Simulation summary

(111) surface of silicon with every outermost atom terminated by a single hydrogen atom, etch step (*Si)SiH3 + HF(g) + H2O(g) → *SiH + H2O(g) + SiH3F(g) (HF breaking the last Si-Si back bond, with H2O as the proton's relay), 1.15 nm² cell by r2SCAN+rVV10 => length of the new Si-H bond in the product 1.50 Å